DFT results

r2SCAN+U gives Zn$_3$MnO$_4$ (P3m1, no. 156) a net magnetization after relaxing the spin orientations of 0.00 T and a net magnetic moment per magnetic atom with unconstrained spin directions of 0.00 μB.
r2SCAN predicts that Mg$_5$Fe$_2$O$_8$ (P$\bar{3}$m1, no. 164) has a net magnetization after relaxing the spin orientations of 0.00 T and a net magnetic moment per magnetic atom with unconstrained spin directions of 0.00 μB.
r2SCAN+U gives Co3FeF12 (P-1) a net magnetization after relaxing the spin orientations of 0.01 T and an E$_{FM}$ − E$_{min}$ (minimum over collinear and non-collinear orders) of 128 meV per magnetic atom.
r2SCAN predicts that MnInO3 (P63cm) has a net magnetization after relaxing the spin orientations of 0.00 T and a net magnetic moment per magnetic atom with unconstrained spin directions of 0.00 μB.
r2SCAN+U predicts that K$_2$NaFe$_3$O$_6$ (Cmc2$_1$, no. 36) has a net magnetization after relaxing the spin orientations of 0.00 T and a net magnetic moment per magnetic atom with unconstrained spin directions of 0.00 μB.
r2SCAN gives Fe2AlIrO6 (Pnnm) a net magnetization after relaxing the spin orientations of 0.00 T and a net magnetic moment per magnetic atom with unconstrained spin directions of 0.00 μB.
r2SCAN+rVV10 gives Mg$_4$MnBi$_2$Te$_2$ (P3m1, no. 156) a net magnetization after relaxing the spin orientations of 0.00 T and a net magnetic moment per magnetic atom with unconstrained spin directions of 0.00 μB.